- Na2PS3 [C2/m]: r2SCAN meta-GGA net magnetization 0.00 Bohr magnetons per atom
- Cr5CsS8 [C2/m]: r2SCAN meta-GGA net magnetization 0.00 Bohr magnetons per atom
- BiBrO2Sr [I4mm]: DFT (PBE) net magnetization 0.00 Bohr magnetons per atom
- C2GdTi [R-3m]: DFT (PBE) net magnetization 0.00 Bohr magnetons per atom
- HO2V [P2_13]: r2SCAN+rVV10 net magnetization 0.50 Bohr magnetons per atom
- Co6Ga5Ge2 [R-3m]: r2SCAN meta-GGA net magnetization 0.00 Bohr magnetons per atom
- ScCoSi [P63/mmc]: r2SCAN meta-GGA net magnetization 0.00 Bohr magnetons per atom
- AsFeLaN [P4/nmm]: r2SCAN meta-GGA net magnetization 0.00 Bohr magnetons per atom
- BrNU [I4/mmm]: r2SCAN+rVV10 (remark: the magnetic order is undecided) net magnetization 0.67 Bohr magnetons per atom
- Mn2TiVO6 [P1]: r2SCAN+U net magnetization 0.10 Bohr magnetons per atom
- Ge5La2Pt3 [P4/nmm]: r2SCAN meta-GGA net magnetization 0.00 Bohr magnetons per atom
- Ce3Au4Si4 [Immm]: r2SCAN meta-GGA (remark: the magnetic order is undecided) net magnetization 0.27 Bohr magnetons per atom
- Al3Sc2Si [Pmma]: r2SCAN meta-GGA net magnetization 0.00 Bohr magnetons per atom
- MnO3Pt [Imm2]: r2SCAN meta-GGA net magnetization 0.00 Bohr magnetons per atom
- LiScSe2 [P2/m]: r2SCAN+rVV10 net magnetization 0.00 Bohr magnetons per atom
- B2FeTaTi [Cmmm]: r2SCAN meta-GGA net magnetization 0.00 Bohr magnetons per atom